{"compound": "clean (110) surface of RuAl", "system": "surface Ru atom (bonded to 6 Al and 4 Ru, and to Br of the adsorbate; 0.1 Å above the adsorbate-free surface's top heavy atom; one of 5 alike) beside reacted TiBr4 (split into Br3Ti (on Al and Ru) and Br (on Ru)), coverage 1.00 per nm²", "method": "r2SCAN ΔSCF on r2SCAN+rVV10 geometries", "remark": "its lab check passed, but had no case like this; its calibration, in a metal, may not carry over; other products may be lower", "core-level Ru 3d5/2 binding energy (from the Fermi level, calibrated to one measured line) [eV]": 278.70}
{"compound": "the reaction CCHCC* → CHCC* + C* on Ru(0001)", "method": "RPBE//rev-vdW-DF2", "activation barrier from the adsorbed reactant [eV]": 1.10}
{"compound": "Y–O bond cleavage in YCl2(H2O)-OY(OH)2(H2O) (a cluster model of Y2O3) by H3PO4 in aqueous solution", "system": "3 further explicit waters, etchant at 1 mol/L, a path on which the metal first binds the new group", "method": "ωB97M-V/C-PCM//B3LYP-D4", "remark": "this method missed its lab check; the metal has fewer neighbors than in many solids, so may react far more easily than its film; the metal may hold too few waters; ωB97M-V's barriers on metals are below measured ones; forms with a further bridge, which can be much lower, were left out", "Gibbs energy barrier at 25 °C (largest rise from the reactants or any minimum reached first) [kJ/mol]": 53.6, "log10 of the Eyring rate per bond in s⁻¹ (25 °C, 1 mol/L of etchant)": 3.4}
{"compound": "reaction NH4⁺(aq) ⇌ NH3(aq) + H⁺(aq)", "method": "ωB97M-V/C-PCM//B3LYP-D4 with no outer waters and a literature proton hydration energy", "remark": "the same calculation in ωB97M-V/SMD missed its lab check", "pKa at 25 °C": 4.5}
{"compound": "an O vacancy near the interface of Al2O3 on As-terminated In0.5Ga0.5As(001)", "system": "1.0 Å into the amorphous Al2O3 from interface 1, the upper As-terminated (001) face of In0.5Ga0.5As against Al2O3, total charge +1, reaction: H in the O vacancy → the vacancy + H on a nearby anion", "method": "HISS", "remark": "one path at one site in one model; more than one step, with one saddle converged; not checked against measurements", "forward barrier [eV]": 2.22, "reverse barrier [eV]": 0.58}
{"compound": "amorphous phase of In-Ga-Zn-O with 2:1:2 cation stoichiometry", "system": "O atom (bonded to 2 In and 1 Zn; 3.64 Å from the defect) at interstitial H (charge +1; as a hydroxyl; nearest metals In at 2.5 Å, In at 2.7 Å, In at 2.8 Å, Zn at 2.8 Å and In at 2.9 Å)", "method": "LAK on r2SCAN geometries", "remark": "such values missed their lab check; a learned potential made the glass; includes a lasting rearrangement of the glass", "quadrupole coupling C_Q of ¹⁷O [MHz]": 5.40}
{"compound": "isolated neutral H–As atom pair", "system": "lowest electronic state found, relative to the separate atoms", "method": "scalar-relativistic LDA", "remark": "not checked against measurements", "interaction energy (1.2 Å apart) [eV]": -1.773, "interaction energy (1.3 Å apart) [eV]": -2.719}
{"compound": "wurtzite gallium mononitride", "system": "Al_Ga–V_Ga, in the lowest form on its migration path", "method": "PBEsol", "remark": "a rival form or path lies close; not checked against measurements", "relaxation volume (charge -3, Fermi level at the valence band top) [Å³]": 2.1, "relaxation volume (charge -3, Fermi level at the conduction band bottom) [Å³]": -14.7}
{"compound": "gas-phase reaction Zn(OEt)2 → ZnH(OEt) + MeCHO", "method": "PBE0-D3(BJ)", "remark": "not checked against measurements", "activation enthalpy at 298 K (one step) [kJ/mol]": 139.9, "activation entropy at 298 K and 1 bar (one step) [J/(mol K)]": -8}
{"compound": "4H-carborundum", "system": "point defect La_Si, 4H polytype, quasi-cubic (k) Si site, charge -1, no free-carrier scattering, 1e20 defects/cm³, 300 K, relaxation-time approximation", "method": "PBEsol (partly with r2SCAN force constants) + T-matrix and Boltzmann transport", "remark": "the same calculation in r2SCAN missed its lab check on dopants that give free carriers; the defect's scattering is probably a little low; from a small supercell, whose images affect the defect strongly", "phonon frequency (below which 50% of the heat is carried) [THz]": 5.5, "phonon mean free path (below which 50% of the heat is carried) [nm]": 92}
{"compound": "gas-phase reaction As(NEt2)3 → As(NHEt)(NEt2)2 + C2H4", "method": "PBE0-D3(BJ)", "remark": "not checked against measurements", "reaction enthalpy at 298 K [kJ/mol]": 85.6, "reaction entropy at 298 K and 1 bar [J/(mol K)]": 174}
{"compound": "a-Al3Ir", "system": "melt-quenched", "method": "r2SCAN on PBEsol geometries", "remark": "a learned potential made the glass", "density of states at the Fermi level [states/(eV atom)]": 0.26, "energy above the P63/mmc crystal [eV/atom]": 0.189}
{"compound": "SiF3–CH3 + HF (aqueous Si–C cleavage, low-k organosilicate cluster model)", "system": "6 further explicit waters, etchant at 1 mol/L, associative path", "method": "ωB97M-V/C-PCM//B3LYP-D4", "remark": "this method missed its lab check; the change with temperature is unreliable", "log10 of the Eyring rate per bond in s⁻¹ (80 °C, 1 mol/L of etchant)": -11.8}
{"compound": "the reaction AlCl3* → AlCl2* + Cl* on Al-terminated γ-TiAl(110)", "method": "rev-vdW-DF2", "Al-Cl distance in the transition state (breaking bond) [Å]": 3.12, "magnitude of the transition state's imaginary frequency (rigid slab) [cm-1]": 69, "net Bader charge on the adsorbate in the transition state [e]": -1.55, "zero-point correction to the forward barrier [eV]": -0.01}
{"compound": "amorphous oxide of In and Ga in the atomic ratio 1:5", "system": "O atom (bonded to 1 In and 2 Ga; 3.36 Å from the defect) at interstitial H (charge -1; as H on metal; nearest metals Ga at 1.5 Å, Ga at 2.8 Å, Ga at 3.1 Å, Ga at 3.3 Å and In at 3.4 Å)", "method": "r2SCAN", "remark": "such values missed their lab check; a learned potential made the glass; usually not the lowest form at this charge", "quadrupole coupling C_Q of ¹⁷O [MHz]": 5.61, "field-gradient asymmetry η": 0.72}
{"compound": "Sc_Si in NiSi(111) (Ni/Si-terminated, site depth 0.3 Å)", "system": "axes b < a < c", "method": "RPBE on rescaled rev-vdW-DF2 geometries", "remark": "the same calculation in rev-vdW-DF2 missed its lab check on pure metals", "substitution energy (Sc taken from solid Sc, Si returned to solid Si) [eV]": -0.97, "segregation energy (from the like site 4.9 Å deep, negative if this site is favored) [eV]": -1.07}
{"compound": "hexagonal Pd5Sr", "space_group": "P6/mmm", "method": "PBEsol", "remark": "not checked against measurements", "Fermi surface area summed over both spins [Å⁻²]": 31.2, "mean Fermi velocity [×10⁵ m/s]": 4.47, "density of states at the Fermi level [states/(eV atom)]": 0.883}
{"compound": "amorphous Ta2O5 with 4.7 OH per nm²", "system": "reaction [C6H6N]* + MoCl5 → Cl* + [C6H6N]MoCl4 at a full inhibitor layer of aniline (bound by aniline + OH* → C6H6N* + H2O; 3.9 per nm²), less one molecule per cell,, 1.27 nm² cell, gas at 10 Pa", "method": "transition-state theory on rev-vdW-DF2//r2SCAN+rVV10", "remark": "not checked against measurements; an unconfirmed saddle; in the adsorbed product the ligand only bridges to the surface; one patch of a glass that a learned potential made; the slab has a lower form; with estimated vibrations", "log10 of the reverse rate constant in s⁻¹ (400 °C)": 11.5}
{"compound": "cubic Rh (elemental rhodium)", "space_group": "Fm-3m", "system": "(111) CTB, under 3% compressive strain along the plane's normal, counting the work against that constant stress", "method": "PBEsol on r2SCAN geometries", "remark": "not checked against measurements", "fault energy [mJ/m²]": 102}
{"compound": "amorphous HfO2 sandwiched between Ti3AlC(001) electrodes", "system": "model's only Hf atom bonded to six O and one Al in the amorphous HfO2 in a stack", "method": "PBEsol on r2SCAN geometries", "remark": "atoms' shifts narrowly missed their lab check; one small model of the interface; the stack's own moments are left out; the shift's zero is unsure by a few tenths of an eV; the frozen core made Hf's shifts 21% too large in test molecules", "initial-state Hf 4f binding-energy shift (relative to the mean line 3 to 5.5 Å from the metal in the amorphous HfO2) [eV]": -0.40}
{"compound": "clean W(110) vs. amorphous SiO2 with 4.1 OH/nm²", "system": "initial uptake of bis(cyclopentadienyl)dimethylhafnium with no inhibitor, precursor at 10 Pa", "method": "transition-state theory on optB88-vdW//r2SCAN+rVV10 (no better than guessing on published processes)", "remark": "r2SCAN+rVV10 missed its lab check on sticking probabilities; first steps on ideal surfaces, not a film's selectivity; one patch of a glass that a learned potential made; the slab has a lower form; this approach missed its lab check on selectivity; uptake on W(110) may be too high", "log10 of the uptake rate on W(110) over that on SiO2 (150 °C)": 0.0, "log10 of the uptake rate on W(110) over that on SiO2 (250 °C)": 0.0, "log10 of the uptake rate on W(110) over that on SiO2 (350 °C)": 0.0}
{"compound": "gas-phase reaction SiH3N(C(CH3)(NCH3))(CH3) → SiH3N(C(CH3)(N))(CH3) + CH3", "method": "PBE0-D3(BJ)", "remark": "not checked against measurements", "reaction enthalpy at 298 K [kJ/mol]": 324.3, "reaction entropy at 298 K and 1 bar [J/(mol K)]": 161}
{"compound": "4-layer stack of H-MoTe2 in AbA BaB AcA CaC stacking", "system": "sites lettered from the bottom, anions in capitals", "method": "r2SCAN+rVV10", "remark": "not checked against measurements", "valence band maximum relative to the vacuum above (at Γ) [eV]": -5.012, "share of the valence band maximum on layer 1 from the bottom [%]": 4, "share of the valence band maximum on layer 2 from the bottom [%]": 26, "share of the valence band maximum on layer 3 from the bottom [%]": 51, "share of the valence band maximum on layer 4 from the bottom [%]": 19, "conduction band minimum relative to the vacuum above (at 0.60 of the way from Γ to K) [eV]": -4.019}
{"compound": "gas-phase dissociative ionization e⁻ + ZnCl(OtBu) → ZnCl⁺ + OtBu + 2 e⁻", "method": "ωB97M-V//ωB97X-D3(BJ)", "remark": "not checked against measurements", "thermochemical threshold energy at 0 K [eV]": 12.49}